First-principles data

According to PBEsol, Ti2TaNbB8 [Pmmm] (+1.5% biaxial strain in the (100) plane) has a longest Nb–X distance (X = first-shell neighbor) of 2.463 angstrom and an out-of-plane strain normal to (100) of -0.562 %.

According to LDA, rhombohedral P1 S3 Ti1 [R-3] has a net magnetic moment μ of 0.0 μB/atom.